First-principles data

According to vdW-DF3-opt1, the (110) AlRhRuSi surface in #216 (4.2 Å film) (remark: doubtful: it includes the strain energy of another functional's geometry) has a surface energy per unit area of 2.08 J m-2.

According to r2SCAN+SOC, the (10-10) surface of SrAgIn in P-62m (6.7 Å film) (remark: doubtful) has a density of electronic states g(E) within roughly 0.2 eV on either side of the Fermi level of 0.516 states/eV per atom.

According to DFT-HSE06, In_Hg in Hg3AsS4Br in #186 (1 in 12) (remark: doubtful: it includes the strain energy of another functional's geometry) has a substitution energy E_sub of 0.25 eV.

According to DFT-HSE06, O_N (next to 1 Al) in AlIn3N3P in #156 (1 in 12) has a density of electronic states g(E) within roughly 0.4 eV on either side of the Fermi level of 0.067 states/eV per atom.

At the DFT-r2SCAN level, Ga4Au3PdY2 in #115 shows a density of electronic states g(E) within roughly 0.4 eV on either side of the Fermi level of 0.435 states/eV per atom.

At the r2SCAN+rVV10 level, a neutral Co vacancy in Nb2Co3Cu in R-3m (24-atom cell) (remark: doubtful: the cells may be in different spin or electronic states, so their differences needn't come from the stated change) shows a density of electronic states g(E) within roughly 0.4 eV on either side of the Fermi level of 0.992 states/eV per atom and a total magnetic moment per cell of 20.36 Bohr magnetons.

At the DFT-HSE06 level, a (0001) surface slab of In2AgNi2 (about 10 Å thick (on the ordered crystal's own axes)) shows a theoretical Eg of 0.00 eV.

At the HSEsol level, the (110) surface of Ni4Si in I4/m (3.8 Å film) shows a density of electronic states g(E) within roughly 0.2 eV on either side of the Fermi level of 0.532 states/eV per atom.

At the HISS level, the (100) AlPd2LaMg surface in #129 (8.5 Å film) shows a density of electronic states g(E) within roughly 0.2 eV on either side of the Fermi level of 0.493 states/eV per atom.

At the DFT-r2SCAN level, Ir_Ni in 2H-barium nickelate (1 in 6) shows a lattice parameter a of 5.663 Å, a cell length c of 4.867 Å, a mean dopant–neighbour distance over the 6 closest atoms of 2.003 Å and a change in cell volume per atom of 2.247 %.

According to DFT-HSE06, CsIO3 in Pmn21 has a lattice parameter a of 6.705 Å, a b-axis lattice constant of 4.718 Å and a cell length c of 6.725 Å.

According to SevenNet-l3i5 (machine-learned potential), ZnAuNi2 in #119 (remark: without LO-TO splitting) has a highest-frequency Γ mode without LO–TO splitting of 194 1/cm.

At the PBE0-1/3+SOC level, Cd_Zn in kesterite-type ZnCu2GeTe4 (1 in 4) shows a theoretical HOMO-LUMO energy gap ΔEHL of 1.629 eV.

According to SG4, Fr2KI3 in P-3m1 has an elastic tensor component C44 of 7.33 GPa, a Poisson's ratio (Voigt–Reuss–Hill average) of 0.295, a longitudinal wave velocity of the polycrystalline aggregate of 1.829 km s⁻¹, a transverse sound velocity vt of the polycrystalline aggregate of 0.986 km s⁻¹ and a Debye temperature from elastic wave velocities of 86.39 K.

At the DFT-PBEsol level, Pd substituting for Ni in Fe2IrCo2NiGa2 in P-4m2 (1 in 4) shows a density of electronic states g(E) within roughly 0.4 eV on either side of the Fermi level of 0.816 states/eV per atom, a spin polarisation near the Fermi level of -50.31 % and a max. atomic spin moment ms of 2.886 Bohr magnetons.

At the DFT-PBEsol level, Ni_Co in CoFe2 in #164 (1 in 9) shows a substitution energy E_sub of 0.31 eV.